{"formula": "tetragonal Ag2TeI4", "sg": "I4/m", "case": "As(Te), 1 in 4", "xc": "mBEEF", "net spin magnetisation per cell [μB]": 0.998, "largest atomic spin magnetic moment [μB]": 0.432}
{"formula": "monoclinic MgMnO2", "sg": "P2_1/m", "case": "O(i) (q = 0), 32-atom cell", "xc": "DFT-PBEsol", "net spin magnetisation per cell [μB]": 0.001, "largest atomic spin magnetic moment [μB]": 4.287}
{"formula": "orthorhombic YScN2", "sg": "Pmm2", "case": "V(Sc) (q = 0) (site 2 of 4), 32-atom cell", "xc": "mBEEF", "remark": "doubtful: the moment doesn't fit the electron count, so bands are partly filled on this k-mesh", "net spin magnetisation per cell [μB]": 2.315, "largest atomic spin magnetic moment [μB]": 0.295}
{"formula": "trigonal YSc3In2N6", "sg": "P-3m1", "case": "V(N) (q = 0) (next to 3 In and 3 Y), 36-atom cell", "xc": "DFT-r2SCAN", "remark": "doubtful: the moment doesn't fit the electron count, so bands are partly filled on this k-mesh", "net spin magnetisation per cell [μB]": 0.623, "largest atomic spin magnetic moment [μB]": 0.049}
{"formula": "monoclinic Ca2OsInO6", "sg": "P2_1/c", "case": "Ca(In) (q = 0), 40-atom cell", "xc": "r²SCAN+D3(BJ)-ATM", "remark": "not the ground state", "net spin magnetisation per cell [μB]": 11, "largest atomic spin magnetic moment [μB]": 1.500}
{"formula": "monoclinic manganous carbonate", "sg": "P2/c", "case": "B(C), 1 in 6", "xc": "r²SCAN+rVV10", "remark": "not the ground state", "net spin magnetisation per cell [μB]": 29, "largest atomic spin magnetic moment [μB]": 4.377}
{"formula": "orthorhombic CsRbLi4Sb2", "sg": "Pmm2", "case": "Rb(i) (q = 0), 32-atom cell", "xc": "DFT (LDA)", "remark": "doubtful", "net spin magnetisation per cell [μB]": 0.008, "largest atomic spin magnetic moment [μB]": 0.001}
{"formula": "hexagonal Bi2Si3O9", "sg": "P6_3/m", "case": "Gd(Bi), 1 in 4", "xc": "DFT-r2SCAN", "net spin magnetisation per cell [μB]": 7, "largest atomic spin magnetic moment [μB]": 6.753}
{"formula": "rhombohedral YSc5InN7", "sg": "R3m", "case": "V(Sc) (q = 0) (site 4 of 5), 42-atom cell", "xc": "HLE17", "remark": "doubtful: the moment doesn't fit the electron count, so bands are partly filled on this k-mesh", "net spin magnetisation per cell [μB]": 2.624, "largest atomic spin magnetic moment [μB]": 0.338}
{"formula": "tetragonal Mg2ZrO4", "sg": "I4_1/amd", "case": "F(O), 1 in 16", "xc": "DFT-r2SCAN", "net spin magnetisation per cell [μB]": 1, "largest atomic spin magnetic moment [μB]": 0.222}
{"formula": "orthorhombic Cd5ZnSe5Te", "sg": "Pmm2", "case": "Au(Cd) (site 5 of 5), 1 in 10", "xc": "DFT (LDA)", "remark": "doubtful", "net spin magnetisation per cell [μB]": 0.353, "largest atomic spin magnetic moment [μB]": 0.100}
{"formula": "Cu2HgSiSe4", "sg": "Pmn21", "case": "Ti substituting for Hg, 1 in 4", "xc": "r²SCAN+D3(BJ)", "net spin magnetisation per cell [μB]": 1.928, "largest atomic spin magnetic moment [μB]": 1.524}